Calculated properties

H_i point defect near the interface of a-SiO2 on a-InGaZnO4, 4.0 Å deep in the amorphous InGaZnO4 measured from interface #2, number of bonds: 1 to O for charge +1 e, 1 to Ga for charge -1 e by DFT (r2SCAN) (remark: one site in one model; one charge is only metastable; its depth differs with its charge; the same calculation in HSE06 missed its lab check) -> Fermi level above the amorphous InGaZnO4 VBM at which charge states +1 and -1 have equal formation energy 2.75 eV
an O vacancy with added H near the interface of amorphous Al2O3 on amorphous InGaZnO4, 6.6 Å into the amorphous InGaZnO4 from interface 2 by TASK (remark: one site in one model; a metastable level in HSE06; the glass itself may hold the carrier; the passivant doesn't stay bonded at the defect; includes a wider rearrangement of the stack; the same calculation in HSE06 missed its lab check) -> Fermi level above the amorphous InGaZnO4 VBM at which charge states +2 and +1 have equal formation energy 0.80 eV